## CsLuZnS3 [Cmcm]
r²SCAN+rVV10 shifted to the HSE06 gap results
energy at which direct absorption first reaches 1 per micrometre: 3.80 eV
calculated absorption threshold measured from the band-gap energy: 0.13 eV
energy at which direct absorption first reaches 10 per micrometre: 4.55 eV
589 nm absorption coefficient due to k-conserving transitions: 0.00 per μm
η_max of an ideal 0.5 μm thick solar cell (direct transitions only): 0.3 %

## Ba3SrSn2O6 [P-3m1]
r²SCAN shifted to the HSE06 gap results
energy at which direct absorption first reaches 1 per micrometre: 3.07 eV
calculated absorption threshold measured from the band-gap energy: 0.37 eV
energy at which direct absorption first reaches 10 per micrometre: 3.18 eV
589 nm absorption coefficient due to k-conserving transitions: 0.00 per μm
η_max of an ideal 0.5 μm thick solar cell (direct transitions only): 3.2 %

## C₁₁H₉N₅OS [P1̄, no. 2]
r²SCAN+rVV10 shifted to the HSE06 gap results
energy at which direct absorption first reaches 1 per micrometre: 4.29 eV
calculated absorption threshold measured from the band-gap energy: 0.00 eV
energy at which direct absorption first reaches 10 per micrometre: 4.38 eV
589 nm absorption coefficient due to k-conserving transitions: 0.00 per μm
η_max of an ideal 0.5 μm thick solar cell (direct transitions only): 0.0 %

## CoPO₄ [C222₁, no. 20]
r²SCAN+U shifted to the HSE06 gap results
energy at which direct absorption first reaches 1 per micrometre: 2.98 eV
calculated absorption threshold measured from the band-gap energy: 0.01 eV
energy at which direct absorption first reaches 10 per micrometre: 3.08 eV
589 nm absorption coefficient due to k-conserving transitions: 0.00 per μm
η_max of an ideal 0.5 μm thick solar cell (direct transitions only): 4.9 %

## LaTiF₇ [P2₁/c, no. 14]
r²SCAN shifted to the HSE06 gap results
energy at which direct absorption first reaches 1 per micrometre: 6.77 eV
calculated absorption threshold measured from the band-gap energy: 0.05 eV
energy at which direct absorption first reaches 10 per micrometre: 6.88 eV
589 nm absorption coefficient due to k-conserving transitions: 0.00 per μm
η_max of an ideal 0.5 μm thick solar cell (direct transitions only): 0.0 %

## AuScAs₂O₇ [C2, no. 5]
r²SCAN shifted to the HSE06 gap results
energy at which direct absorption first reaches 1 per micrometre: 3.79 eV
calculated absorption threshold measured from the band-gap energy: 0.58 eV
energy at which direct absorption first reaches 10 per micrometre: 4.69 eV
589 nm absorption coefficient due to k-conserving transitions: 0.00 per μm
η_max of an ideal 0.5 μm thick solar cell (direct transitions only): 0.3 %

## La₂As₄O₉ [P1̄, no. 2]
r²SCAN shifted to the HSE06 gap results
energy at which direct absorption first reaches 1 per micrometre: 4.76 eV
calculated absorption threshold measured from the band-gap energy: 0.10 eV
energy at which direct absorption first reaches 10 per micrometre: 5.21 eV
589 nm absorption coefficient due to k-conserving transitions: 0.00 per μm
η_max of an ideal 0.5 μm thick solar cell (direct transitions only): 0.0 %

## Y₂(CN₂)₃ [C2/m, no. 12]
r²SCAN shifted to the HSE06 gap results
energy at which direct absorption first reaches 1 per micrometre: 3.78 eV
calculated absorption threshold measured from the band-gap energy: 0.21 eV
energy at which direct absorption first reaches 10 per micrometre: 4.93 eV
589 nm absorption coefficient due to k-conserving transitions: 0.00 per μm
η_max of an ideal 0.5 μm thick solar cell (direct transitions only): 0.3 %

## Na₃HoBr₆ [R3, no. 146]
r²SCAN+rVV10 shifted to the HSE06 gap results
remark: 4f levels left out
energy at which direct absorption first reaches 1 per micrometre: 5.87 eV
calculated absorption threshold measured from the band-gap energy: 0.08 eV
energy at which direct absorption first reaches 10 per micrometre: 5.92 eV
589 nm absorption coefficient due to k-conserving transitions: 0.00 per μm
η_max of an ideal 0.5 μm thick solar cell (direct transitions only): 0.0 %

## monoclinic Rb₂MoO₄
r²SCAN shifted to the HSE06 gap results
energy at which direct absorption first reaches 1 per micrometre: 6.10 eV
calculated absorption threshold measured from the band-gap energy: 0.14 eV
energy at which direct absorption first reaches 10 per micrometre: 6.18 eV
589 nm absorption coefficient due to k-conserving transitions: 0.00 per μm
η_max of an ideal 0.5 μm thick solar cell (direct transitions only): 0.0 %

## Ca2(CN2)Cl2 [C2/m]
r²SCAN shifted to the HSE06 gap results
energy at which direct absorption first reaches 1 per micrometre: 6.16 eV
calculated absorption threshold measured from the band-gap energy: 0.16 eV
energy at which direct absorption first reaches 10 per micrometre: 6.21 eV
589 nm absorption coefficient due to k-conserving transitions: 0.00 per μm
η_max of an ideal 0.5 μm thick solar cell (direct transitions only): 0.0 %

## sanguite (KCuCl3) [P21/c]
r²SCAN shifted to the HSE06 gap results
energy at which direct absorption first reaches 1 per micrometre: 2.99 eV
calculated absorption threshold measured from the band-gap energy: 0.01 eV
energy at which direct absorption first reaches 10 per micrometre: 3.04 eV
589 nm absorption coefficient due to k-conserving transitions: 0.00 per μm
η_max of an ideal 0.5 μm thick solar cell (direct transitions only): 3.9 %